Task: estimate the optB86b-vdW result for α-NbPd3 (+1.8% shear strain between [110] and [001]).
Answer: density of states within about 0.2 eV of the Fermi level 0.487 states/eV per atom, mean Fermi velocity 4.486 10⁵ m/s, energy relative to the unstrained cell 1.792 meV/atom and shear stress 2.095 GPa

Task: estimate the r²SCAN result for Rh5Al3 [Cmmm].
Answer: density of states within about 0.2 eV of the Fermi level 0.533 states/eV per atom

Q: What does HSE give for HfPtCuSi2 [I-4m2]?
A: The density of states within about 0.2 eV of the Fermi level is 0.178 states/eV per atom.

Task: estimate the WC result for WAu2 [Immm] (remark: doubtful).
Answer: density of states within about 0.2 eV of the Fermi level 1.140 states/eV per atom and mean Fermi velocity 3.028 10⁵ m/s

Task: estimate the LDA (VWN) result for TiHfSSe3 [P3m1] (at 0.5 GPa).
Answer: density of states within about 0.2 eV of the Fermi level 0.185 states/eV per atom

Q: What does GGA-PBEsol give for SrPt5 [P6/mmm] (-2.4% biaxial strain in the (10-10) plane)?
A: The density of states within about 0.2 eV of the Fermi level is 0.564 states/eV per atom, the energy relative to the unstrained cell is 22.39 meV/atom and the mean in-plane stress, positive in tension is -8.519 GPa.

Q: What does MS-PBEl give for ordered Sn0.3Ge0.7 [R3m]?
A: The density of states within about 0.2 eV of the Fermi level is 0.095 states/eV per atom.

Task: estimate the GGA-PBEsol result for NbIr3 [Pm-3m] (+1.5% biaxial strain in the (001) plane).
Answer: density of states within about 0.2 eV of the Fermi level 0.412 states/eV per atom, mean Fermi velocity 5.946 10⁵ m/s, energy relative to the unstrained cell 12.06 meV/atom and mean in-plane stress, positive in tension 8.593 GPa

Task: estimate the GGA-PBEsol result for Ba2ZnGa [P4/mmm].
Answer: density of states within about 0.2 eV of the Fermi level 0.699 states/eV per atom, mean Fermi velocity 4.487 10⁵ m/s, shear modulus (Hill average) 18.37 GPa, Young's modulus (Hill average) 44.80 GPa, elastic constant C11 54.75 GPa and elastic constant C12 7.36 GPa

Task: estimate the r²SCAN result for Ti4AlC2As [P-6m2].
Answer: density of states within about 0.2 eV of the Fermi level 0.537 states/eV per atom

Task: estimate the HISS+SOC result for Ge4SiC3 [P3m1].
Answer: density of states within about 0.2 eV of the Fermi level 0.138 states/eV per atom

Q: What does GGA-PBEsol give for CaAu2Sn2 [P21/m] (on the lattice of BaAu2Sn2)?
A: The density of states within about 0.2 eV of the Fermi level is 0.466 states/eV per atom.

Task: estimate the GGA-PBEsol result for Ir4Ga3Ge [P4/mmm].
Answer: density of states within about 0.2 eV of the Fermi level 0.308 states/eV per atom, shear modulus (Hill average) 72.57 GPa, Young's modulus (Hill average) 197.9 GPa, elastic constant C11 424.5 GPa, elastic constant C12 111.1 GPa and elastic constant C13 200.8 GPa

Task: estimate the r²SCAN result for Ti6Zn2As [P-62m].
Answer: density of states within about 0.2 eV of the Fermi level 0.860 states/eV per atom

Q: What does HSE give for Ta [Im-3m]?
A: The density of states within about 0.2 eV of the Fermi level is 1.065 states/eV per atom and the mean Fermi velocity is 7.097 10⁵ m/s.

Q: What does r²SCAN give for Zr5Ni3 [P4/mmm] (on the lattice of Ti5Ni3)?
A: The density of states within about 0.2 eV of the Fermi level is 0.817 states/eV per atom.

Q: What does GGA-PBEsol give for BaLaCuO4 [I4mm] (+1% biaxial strain in the (001) plane)?
A: The density of states within about 0.2 eV of the Fermi level is 0.246 states/eV per atom, the energy relative to the unstrained cell is 1.397 meV/atom and the mean in-plane stress, positive in tension is 1.728 GPa.

Task: estimate the HSE result for In3GaN2As2 [Cmm2].
Answer: density of states within about 0.2 eV of the Fermi level 0.085 states/eV per atom

Task: estimate the BLYP result for MgPdNiIn [F-43m].
Answer: density of states within about 0.2 eV of the Fermi level 0.515 states/eV per atom and mean Fermi velocity 7.054 10⁵ m/s

Q: What does GGA-PBEsol give for Cd5SSe2Te2 [R3m]?
A: The density of states within about 0.2 eV of the Fermi level is 0.235 states/eV per atom.

Q: What does HSE give for PtZnAg2 [P-6m2] (on the lattice of PtAuAg2)?
A: The density of states within about 0.2 eV of the Fermi level is 0.256 states/eV per atom.

Q: What does r²SCAN give for V2Rh3 [Immm] (at 4 GPa)?
A: The density of states within about 0.2 eV of the Fermi level is 0.953 states/eV per atom.

Task: estimate the GGA-PBEsol result for ordered LaP0.5Sb0.5 [P4/mmm].
Answer: density of states within about 0.2 eV of the Fermi level 0.116 states/eV per atom, shear modulus (Hill average) 37.53 GPa, Young's modulus (Hill average) 94.50 GPa, elastic constant C11 112.9 GPa, elastic constant C12 64.16 GPa and elastic constant C13 18.91 GPa

Q: What does AM05 give for Cu3O [P-31m] (at 6 GPa)?
A: The density of states within about 0.2 eV of the Fermi level is 0.229 states/eV per atom.